Calculated properties

At the LDA level, Al5P2As2Sb (space group R3m) shows a calculated band gap of 0.31 eV.
At the DD-r2SCANH+SOC level, Ca3GeS8Sr3 (space group #166) shows a calculated band gap of 2.12 eV.